With HSE, we obtain for SrZnP14 in Pnma a calculated band-gap energy (incl. SOC) of 1.80 eV. With r²SCAN, we obtain for Pr3Ir4Ge13 in Pm-3n (remark: 4f levels left out) a calculated band-gap energy (incl. SOC) of 0.00 eV. Calculations on Ni3PtGe4 in Pm with r²SCAN yield a calculated band-gap energy (incl. SOC) of 0.00 eV. With HSE, we obtain for Sc2HfSe4 in C2/m a calculated band-gap energy (incl. SOC) of 0.00 eV.